formula & system & method & remark & transition level below conduction band (0/-1) [eV] & transition level below conduction band (-1/-2) [eV] & transition level above valence band (0/-1) [eV] & transition level above valence band (-1/-2) [eV] \\
\hline
oxygen interstitial in low-density a-InGaZnO4 with a density of 4.75 g cm⁻³ & at a site where it rests at charge 0 as a peroxide ion, with O bonded to Ga at 1.86 Å, and O bonded to Zn at 1.97 Å, In at 2.14 Å & HISS & a learned potential made the glass; not checked against measurements, and a related check on crystals missed; a single hole may be bound too weakly; one site in one model & 0.81 & 1.66 & 2.59 & 1.74 \\